We ran GGA-PBE on Mg₁₄SnZr (Amm2, no. 38) and found that its volume is 22.7 Å³ per atom.
We ran rigid-ion Morse (force field) on GeO₆SiSn (P2, no. 3) and found that its volume is 18.0 Å³ per atom.
We ran SevenNet-l3i5 (machine-learned potential) on GaN₇Sc₆ (Immm, no. 71) ((001)-plane biaxial strain: +1%) and found that its volume is 11.5 Å³ per atom.
We ran MACE-MPA-0 (machine-learned potential) on ordered Mg₀.₇₅Zn₀.₂₅O (Cmmm, no. 65) and found that its volume is 9.8 Å³ per atom.